* H3PO4 attack on a Si(NH2)3-N(CH3)SiH3 cluster representing SiCN with Si–N bond rupture in aqueous medium, 3 further explicit waters, etchant at 1 mol/L, associative path: ωB97M-V/SMD//B3LYP-D4 (remark: this method missed its lab check) electronic energy of the adduct (third intermediate) referenced to the infinitely separated reactants -147.4 kJ/mol, electronic energy of the fourth transition structure (breaking of the Si–N bond) measured from the reactants at infinite separation -110.6 kJ/mol, electronic energy of the post-reaction complex with respect to the separated reactants -129.2 kJ/mol
* alpha-quartz O2Si in P3221, Sn_{Si} center, charge -1, spin 1/2, about C1 symmetry, nucleus: Si with 4 O at 1.57 to 1.63 Å, 3.37 Å from the atom with the most spin: r²SCAN on HSE06 geometries (remark: a lower, rearranged state exists; the isotropic part lacks core polarization) ²⁹Si isotropic hf coupling (A_xx + A_yy + A_zz)/3 -15.9 MHz, ²⁹Si dipolar hyperfine coupling T (A∥ = a_iso + 2T) -0.82 MHz
* wurtzite AlN doped with In (16.7% of all cation sites), with the dopants filling adjacent c-planes in sequence, stress-free, Al40In8N48 cell: hybrid DFT (HSE06) c-axis longitudinal acoustic velocity with piezoelectric stiffening 9.69 km/s
* aqueous oxidation of the Si-H bond of Si(OH)-H on an edge of a ten-atom cage cut from silicon and capped with H, as on a (100) face (a cluster model of silicon) by HO2⁻, 3 further explicit waters, etchant at 1 mol/L, multistep oxidation: ωB97M-V/SMD//B3LYP-D4 (remark: this method missed its lab check; probably too high, as this functional overestimates saddles with a long O-O bond) gas-phase ΔE_el part of the activation Gibbs energy at 25 °C 51.9 kJ/mol, continuum solvation contribution to ΔG‡ at 25 °C 13.3 kJ/mol, ZPE correction to the activation free energy at 25 °C -7.2 kJ/mol, thermal enthalpy contribution to ΔG‡ at 25 °C -0.8 kJ/mol, −TΔ‡S (25 °C) 4.0 kJ/mol
* wurtzite AlN with Zn on 12.5% of the cation sites and Zr on 12.5% of the cation sites, stress-free, one quasi-random Al36Zn6Zr6N48 cell, single domain: DFT (r2SCAN) (remark: the same calculation in r2SCAN+rVV10 missed its lab check) piezoelectric charge constant d33 11.2 pm/V, piezoelectric charge constant d31 -4.3 pm/V, piezoelectric charge constant d15 -2.8 pm/V, d33,f with in-plane substrate clamping, along c 7.56 pm/V
* Si(110) surface with each topmost Si atom bonded to one F atom, etch step (*Si)(*SiF)SiF2 + HF(g) → (*Si)SiF3 + *SiHF (HF breaking the Si-Si chain bond; once the site has reacted with 1 F2), 1.25 nm² cell: transition-state theory on HSE06-D3(BJ)//r²SCAN+rVV10 (remark: r2SCAN+rVV10 missed its lab check on barriers) log10 of the reaction rate per free site in s⁻¹ from the gas phase at 1 Torr and 25 °C -21.1, log10 of the reaction rate per free site in s⁻¹ from the gas phase at 1 Torr and 250 °C -11.0, log10 of the reaction rate per free site in s⁻¹ from the gas phase at 1 Torr and 600 °C -5.5, log10(k/s⁻¹) for barrier crossing from the adsorbed state at 25 °C -14.6, log10(k/s⁻¹) for barrier crossing from the adsorbed state at 250 °C -3.3
* indium nitride InN in P63mc, I2 stacking fault on (0001), under 2% compressive biaxial strain in the plane: LDA on r²SCAN geometries (remark: not checked against measurements) fault energy per unit area 53.8 mJ/m²
* amorphous InGaZnO4 with 6.9 OH per nm², C atom (in C2H6Si; bonded to 3 H and Si; C-Si 1.86 Å) of the adsorbed product of the step O-H* + O-SiMe2(NMe2)* → (O)2SiMe2* + HNMe2 (earlier: SiMe2(NMe2)2 binds at O-H and loses NMe2 as HNMe2), coverage 0.86 per nm²: r²SCAN+rVV10 (remark: one small patch, and a learned potential made the glass; the surface is metastable, as it has a lower form; the product may have lower forms) bonded C–H distance 1.09 Å, z coordinate relative to the highest non-hydrogen atom of the slab without adsorbate 2.2 Å
* unsupported 6-cation-layer (100) slab cleaved from ferroelectric o-HfO2 (Pca21), polar axis c, at -1.5% biaxial strain, bare: HSE06 on r²SCAN+rVV10 geometries (remark: not checked against measurements) surface energy σ (mean of both faces, relative to the equally strained crystal) 1.53 J m⁻², energy relative to the unstrained bulk monoclinic (P21/c) phase 489.1 meV per cation, energy of the corresponding bulk at the same strain with respect to unstrained monoclinic (P21/c) bulk 97.7 meV per cation, absolute difference in E_vac between the top and bottom surfaces 0.00 eV
* SiO2/Si(001) (model 3), Si atom (bonded to 1 F at 1.58 Å and 3 O at 1.60 to 1.62 Å; bonded to the added F; 3.8 Å into the amorphous SiO2 from the interface) at an O dangling bond (backed by one Si) with F in place of the O (charge 0; 5.4 Å into the amorphous SiO2 from the interface) in a stack: PBEsol ΔSCF on HSE06 geometries (remark: atoms' shifts narrowly missed their lab check; one small model of the interface; the frozen core made Si's shifts 12% too large in test molecules) ΔBE (Si 2p, same atom, with defect minus without) 0.63 eV, initial-state term of ΔE_B(Si 2p) relative to the same atom in the defect-free model 0.52 eV, final-state contribution to the Si 2p core-level shift relative to the same atom without the defect 0.11 eV
* splitting of a free HC3N molecule into neutral CHCC and N fragments, parent molecule: cyanoacetylene: CCSD(T)//ωB97X-D3(BJ) (remark: not checked against measurements) BDE(0 K) 8.32 eV
* amorphous indium gallium zinc oxide with an atomic ratio of In:Ga:Zn = 5:1:6, Ga atom (neighbours O at 1.85, 1.94, 2.05 and 2.10 Å; H at 1.59 Å; nearest metal Zn at 3.14 Å; 1.59 Å from the defect) at interstitial H (charge -1; as H on metal; nearest metals Ga at 1.6 Å, Ga at 2.4 Å, Zn at 2.4 Å, Zn at 2.9 Å and In at 3.2 Å): HSE06 ΔSCF on r²SCAN geometries (remark: not checked against measurements; a learned potential made the glass; usually not the lowest form at this charge; without the cell's charged background, about 0.2 eV higher per unit of positive charge) XPS chemical shift ΔE_b of the Ga 2p level relative to its mean in the defect-free film -0.38 eV
* calcium- and hafnium-codoped wurtzite AlN, with 8.33% and 8.33% of cation sites occupied, respectively, (0001) film at +2% biaxial strain, one quasi-random Al40Ca4Hf4N48 cell: DFT (PBEsol) (remark: not checked against measurements) static dielectric constant perpendicular to c at fixed strain 9.62, static dielectric constant along c at fixed strain 12.57
* the aqueous reaction Si(NH2)3(NHSi(NH2)3) + H3PO4 → Si(NH2)4 + Si(NH2)3(OP(O)(OH)2), undissociated molecules at 1 mol/L in pure water, no explicit solvent: LC-ωPBE-D3(BJ)/SMD//B3LYP-D4 (remark: checked against only a few measurements) ΔG of reaction (25 °C) -81.9 kJ/mol
* NMe3 adsorbed on TiN(111), with a full layer of NH in the places of the next N, coverage 1.08 per nm², intact: vdW-DF2 (remark: not checked against measurements; an idealized termination) adsorbate binding energy E_b (more negative = stronger binding) -0.43 eV
* wz-Al0.75Sc0.25N with a cation-site Y concentration of 16.7%, (0001) film at +2% biaxial strain, one quasi-random Al28Sc12Y8N48 cell, uniform polarization reversal through the layered hexagonal structure: DFT (r2SCAN) (remark: the same calculation in r2SCAN+rVV10 missed its lab check; real films switch at far lower fields) forward intrinsic coercive field (maximum-slope estimate from the switching path) 16.1 MV/cm, E_c,int from the path's maximum slope, backward direction 16.6 MV/cm
* amorphous indium gallium zinc oxide with an atomic ratio of In:Ga:Zn = 5:1:3, O atom (bonded to 4 In; 3.73 Å from the defect) at an O vacancy holding one H (charge +1; as H on metal; the missing O was bonded to 2 In, 1 Ga and 1 Zn; nearest metals In at 2.0 Å, In at 2.2 Å, Zn at 2.5 Å, Ga at 2.8 Å and Zn at 3.6 Å): LAK on r²SCAN geometries (remark: such values missed their lab check; a learned potential made the glass; the structure isn't a minimum in HSE06; the sign means little, as η is near 1) C_Q (e²qQ/h) of ¹⁷O -2.22 MHz
* amorphous In-Ga-Zn oxide (In:Ga:Zn = 1:3:2), O atom (bonded to 2 Ga and 2 Zn; 3.12 Å from the defect) at an O vacancy holding one H (charge +1; as H on metal; the missing O was bonded to 1 In and 3 Ga; nearest metals Ga at 1.6 Å, Ga at 2.3 Å, In at 2.4 Å, Ga at 2.5 Å and Ga at 3.1 Å): LAK on r²SCAN geometries (remark: such values missed their lab check; a learned potential made the glass) C_Q (e²qQ/h) of ¹⁷O 3.74 MHz
* monoclinic O2Zr, Va_{O}–H_{i} complex, charge -2, spin 1/2, on the O site with 4 Zr at a mean 2.21 Å, about C1 symmetry, nucleus: Zr with 1 H at 2.07 Å and 6 O at 2.07 to 2.31 Å, 3.27 Å from the atom with the most spin: DD-PBE0 on HSE06 geometries (remark: hardly checked against measurements for such a metal; the orbital term is left out, and may be large; the isotropic part lacks core polarization) ⁹¹Zr dipolar hyperfine term T (A∥ = a_iso + 2T) 4.30 MHz
* zinc-blende CSi, Va_{Si} center, in its lowest form at each charge: DD-r²SCAN (remark: the same atoms are lower as another defect; not checked against measurements) relaxation volume of the defect with charge +1, electron chemical potential at the VBM 3.4 Å³, ΔV_rel (q = +1, E_F = E_C) 3.1 Å³, lowest (most negative or least positive) strain derivative of the formation energy among defect orientations, (001) biaxial tension, charge state +1, Fermi level at the valence band maximum -73 meV/%, (dE_f/dε_∥)_max over orientations, (001) biaxial strain, tension positive, q = +1, E_F = E_VBM -65 meV/%, strain derivative of the defect formation energy for uniaxial stress along [110] (tensile strain positive), charge state +1, E_F at the VBM, minimum over defect orientations -65 meV/%, maximum strain derivative of the defect formation energy over orientations, uniaxial tension along [110], charge state +1, Fermi level at the VBM -13 meV/%
* Si at the Σ7 (321)[-111] symmetric tilt grain boundary in bcc Mo, substituting for Mo, 1.08 solute atoms per nm²: r²SCAN + Landauer transport (remark: this method missed its lab check on pure metals' clean boundaries; may not be converged) RA_doped − RA_clean 0.082 fΩ m², AR 0.848 fΩ m², electron reflection coefficient R (mean) 50.3 %, Landauer conductance divided by cross-sectional area 0.5928 ×10¹⁵ S/m²
* fluorinated silica glass (SiOF) at 7 at.% F (simulated as Si36F8O68), reaction Si-F + HBr → Si-Br + HF of one molecule with one Si-F bond, at one 1.58 Å bond picked as typical, with the attacked Si bonded to F at 1.58, O at 1.60, O at 1.62 and O at 1.62 Å, and the leaving F to 1 Si: r²SCAN+rVV10 (remark: the glass is a bond-switching model) ΔZPE of the pre-reaction complex (vs. free molecule + bare glass) 0.03 eV, zero-point energy correction to the transition-state energy relative to the free gas and the empty glass 0.00 eV, ΔE_ZPE for the reaction of the free gas with the empty glass, with the by-product removed to the gas phase 0.04 eV
* wet-etch step in which aqueous OH⁻ cleaves the SiC or SiCO model cluster Si(OH)3-CH2SiH3 at the Si-C bond, 2 further explicit waters, etchant at 1 mol/L, associative path: ωB97M-V/C-PCM//B3LYP-D4 (remark: this method missed its lab check) Gibbs energy of activation at 25 °C taken as the largest increase from the reactants or any preceding minimum 86.4 kJ/mol, log10 of the per-bond transition state theory rate in s⁻¹ at 25 °C in 1 M etchant -2.3
* lone Zn adatom on a suspended h-BN sheet, one layer thick, with one SW defect, where it lands from above, in a periodic sheet of 72 atoms: r²SCAN+rVV10 (remark: the atom heals the defect) top filled electronic level, measured from the vacuum level on the side where the atom sits -6.07 eV, lowest unoccupied level relative to vacuum on the atom side -1.06 eV
* film of HfO2 on nitrided-SiO2/Si(001), O atom (bonded to 1 Si at 1.60 Å and 1 Hf at 1.95 Å with an angle of 130°; 0.8 Å into the amorphous SiO2 from the SiO2/HfO2 interface nearest the channel's lower face) in a stack: r²SCAN ΔSCF on HSE06 geometries (remark: atoms' shifts narrowly missed their lab check; one small model of the interface) O 1s core-level shift relative to the mean binding energy inside the amorphous SiO2 on the channel's top face -0.84 eV
* gaseous InMe2(vinyl)⁻, doublet, anion of: dimethyl(vinyl)indium: ωB97X-D3(BJ) Hirshfeld atomic charge of In 0.12 e, Hirshfeld charge per methyl ligand -0.35 e, vinyl ligand charge (Hirshfeld) -0.42 e, net Hirshfeld spin population at the In site 0.74, Hirshfeld spin population of each methyl group bound to the central atom 0.08, net spin population on the vinyl moiety from Hirshfeld partitioning 0.10
* wurtzite BeO in P63mc, vanadium atom occupying a Be lattice site: DD-RSH-CAM shortest V–O bond length, q = 0 1.93 Å, vanadium displacement from the lattice site in the 0 charge state 0.21 Å, shortest V–O bond length, q = -1 2.00 Å, vanadium displacement from the lattice site in the -1 charge state 0.13 Å, shortest V–O bond length, q = -2 1.99 Å, vanadium displacement from the lattice site in the -2 charge state 0.22 Å
* gaseous Mo(allyl)(CO), name: (allyl)(carbonyl)molybdenum: binary-encounter-Bethe (BEB) theory on Hartree-Fock orbitals with an ωB97M-V threshold (remark: not checked against measurements; Hartree-Fock's electronic state may differ from DFT's; a ground state's spin is unsure) electron-impact ionisation rate coefficient for Maxwellian electrons at kT = 2 eV 1.2e-15 m³/s, electron-impact ionisation rate coefficient for Maxwellian electrons at kT = 3 eV 6.2e-15 m³/s, electron-impact ionisation rate coefficient for Maxwellian electrons at kT = 5 eV 3e-14 m³/s, electron-impact ionisation rate coefficient for Maxwellian electrons at kT = 10 eV 1.3e-13 m³/s
* pseudomorphic Al0.25Ga0.75As/GaAs(001), As atom (bonded to 1 Al at 2.45 Å and 3 Ga at 2.46 Å; 2.1 Å into the Al0.25Ga0.75As from the interface) in a stack: PBEsol ΔSCF on HSE06 geometries (remark: atoms' shifts narrowly missed their lab check; one small model of the interface; the alloy is an ordered stand-in; includes this model's interface dipole) As 3d CLS vs. mean BE inside GaAs -0.04 eV, initial-state contribution to the As 3d core-level shift relative to the mean line inside the GaAs -0.09 eV, As 3d final-state shift vs. the mean BE inside the GaAs layer 0.05 eV
* gaseous [LiBr]2, name: lithium bromide dimer: ωB97M-V without VV10//ωB97X-D3(BJ) μ_tot 0.01 D
* ligand redistribution Ti(CH3)Cl3(g) + AlH3(g) → TiHCl3(g) + AlH2(CH3)(g): CCSD(T)//ωB97X-D3(BJ) (remark: not checked against measurements; a lower saddle may exist; its basis overbinds saddles with such heavy atoms, so the barrier is probably too low) enthalpy of the singlet transition state for step 2 of 2 relative to the separated reactants at 298 K -44.8 kJ/mol
* dimerized Si0.5Ge0.5(100)-(2×1) with all dimer atoms singly capped by chlorine, etch step (*Ge)2(*GeCl)SiCl → the surface without it + SiCl2(g) (SiCl2 leaving, with its neighbour's Cl), at the Si that starts bonded to Cl at 2.04, Ge at 2.38, Ge at 2.39 and Ge at 2.46 Å, whose 2.39 Å bond breaks, whose 2.38 Å bond breaks, whose 2.46 Å bond breaks, 1.22 nm² cell: r²SCAN+rVV10 (remark: its k-points omit Γ, so the gap may be too wide; one random arrangement of the alloy) slab valence band maximum (VBM) including surface states, relative to vacuum, before reaction -6.30 eV, lowest unoccupied orbital energy of the initial slab on the absolute vacuum scale -4.82 eV